Simulation summary

Compound	Symmetry	System	Method	Result
MoIn3Al8Sb12	P1	(112) surface	r2SCAN+rVV10	γ_surf 0.76 J/m2
C6N4S2Cl2	#14	-	r2SCAN+rVV10	enthalpy of formation 0.17 eV/atom
Fe3Al13	R3c	-	r2SCAN, from the Fermi surface	direction-averaged plasma frequency 1.94 eV
Ca3Pd6Sb5	#59	-	r2SCAN	enthalpy of formation -0.82 eV/atom
(101)-oriented YCu9Sn2 surface	#127	-	r2SCAN	γ_surf 1.38 J/m2
Ta3Cu2N	#213	-	r2SCAN	mass density 14.01 g/cc; signed distance to the hull of all other phases (positive above) 62 meV per atom; atomisation energy per atom 6.56 eV/atom; DOS(EF) 0.62 per eV per atom
SrCu5P3	#63	-	HSE06	calculated band gap 0.00 eV
La4RuAg	F-43m	-	r2SCAN	shear modulus of elasticity 9 GPa; modulus of elasticity 26 GPa